DFT results

formula  space group  case  theory  E_strain [meV/atom]  shear stress component [GPa]
trigonal Cr4Mo2V3  P-3m1, trigonal  under +4.5% shear between [1-100] and [11-20]  PET-OMat-S (machine-learned potential)  6.311  3.472